Computed values

| crystal | system | theory | IAO charge on Fe [e] | mean IAO ligand charge ⟨q(Cl)⟩ [e] | hydroxo ligand charge q(OH) from IAO population analysis [e] | partial charge on the most positive H atom from intrinsic atomic orbital analysis [e] | net spin population (α − β) on Fe |
|---|---|---|---|---|---|---|---|
| [FeCl3(OH)]⁻ in aqueous solution | tetrahedral, sextet | ωB97M-V/SMD//B3LYP-D4 with no outer waters | 1.63 | -0.67 | -0.61 | 0.403 | 4.12 |